Calculated properties

Within PET-OMAD-S (machine-learned potential), Ga7PSb6 (space group I-4m2) is found to have an E_form of -0.14 eV/atom.

Within DFT-LDA, AlCuZr (space group P6_3/mmc, no. 194) (lattice parameters set to TiCuAl values) is found to have a D(E) averaged from about 0.2 eV below to about 0.2 eV above EF of 0.651 states/eV per atom.